PBEsol on r2SCAN geometries run on orthorhombic titanium digermanide [Fddd], 1/2[011̄](011) slip, glide-plane interlayer distance 2.18 Å, b the shortest and c the longest cell axis (remark: not checked against measurements) finished: γ_usf, relaxed parallel as well as perpendicular to the slip plane = 1350 mJ/m²